TiN(100) (clean surface), reaction Ru(PhEt)(Et-chd) → Ru(PhEt)* + Et-chd* (Ru(PhEt)(Et-chd) = (1-ethyl-1,4-cyclohexadiene)(ethylbenzene)ruthenium) at a full inhibitor layer of ethanol (bound by EtOH → C2H5O* + ½ H2; 6.7 per nm²), less one molecule per cell,, 1.78 nm² cell by rev-vdW-DF2//r2SCAN+rVV10 (remark: not checked against measurements; from a constrained structure, not a true saddle; its electronic state is in doubt) → transition-state energy (relative to the separated reactants) 5.14 eV, activation barrier (from the adsorbed state) 5.81 eV, shift of the transition-state energy by the inhibitor (inhibited less uninhibited surface, each at its best site) 4.75 eV
oxidative-addition intermediate for RhCl(CO)2(g) + SiH4(g) → RhH(SiH3)Cl(CO)2(g), singlet, with both the old and the new bonds by ωB97M-V//ωB97X-D3(BJ) (remark: not checked against measurements) → enthalpy at 298 K relative to the separated reactants -76.8 kJ/mol
Na and Sc co-doped wurtzite ZnO (4.17% and 4.17% of cation sites, respectively), stress-free, one quasi-random Zn44Na2Sc2O48 cell by HSE06 (remark: not checked against measurements) → electromechanical coupling kt² 8.9 %
polar o-phase (Pca21) Hf0.5Zr0.5O2 (001) layer between two grounded Rh (001) contacts, 8 cation planes thick, ordered alloy, fcc Rh strained to fit the film, abrupt single-domain model, polarization counted from cubic fluorite by PBEsol with a finer k-mesh on r2SCAN+rVV10 geometries (remark: the same calculation in HSE06 missed its lab check; the electrode is strained by up to 6.2%; an electrode reconstructed) → electron barrier (interface that the polarization points away from) 1.95 eV, electron barrier (interface that the polarization points toward) 2.32 eV, hole barrier (interface that the polarization points away from) 2.09 eV, hole barrier (interface that the polarization points toward) 1.72 eV
F-43m 3C-SiC with B impurities filling 3.12% of the C sites (N_B = 1.5×10²¹ cm⁻³), periodic array of neutral dopants, at the undoped r2SCAN lattice, no spin-orbit coupling by r²SCAN (remark: not checked against measurements; one dopant per cell can't show mixed charge states) → number of free holes per dopant 1
bond scission of adsorbed CoH(PF3)2 that gives Co(PF3)2* and H* on cobalt (0001) by RPBE//rev-vdW-DF2 (remark: this method puts whole depositions too far uphill; a bond is so stretched that an adsorbate may be little more than its pieces; a ligand is bound by another atom than usual) → reaction energy (each species adsorbed separately) 0.05 eV
fluorine-on-oxygen substitutional defect in amorphous indium-gallium-zinc oxide (In:Ga:Zn molar ratio of 1:1:4), at an O site originally bonded to Ga at 1.84 Å, Zn at 1.99 Å, In at 2.18 Å, Zn at 2.25 Å, Fermi level at the conduction band minimum, against ½F2 and ½O2 by HISS (remark: a learned potential made the glass; not checked against measurements; one site in one model; in a larger cell the conduction band may take its electrons) → formation energy (charge -1) 0.21 eV
a-GaZnO (Ga:Zn = 1:1), Zn atom (bonded to 4 O; 3.94 Å from the defect) at interstitial H (charge +1; as a hydroxyl; nearest metals Ga at 2.4 Å, Ga at 2.4 Å, Ga at 2.9 Å, Ga at 3.1 Å and Ga at 3.7 Å) by r²SCAN (remark: such values missed their lab check; a learned potential made the glass) → quadrupole coupling C_Q of ⁶⁷Zn 27.3 MHz, field-gradient asymmetry η 0.89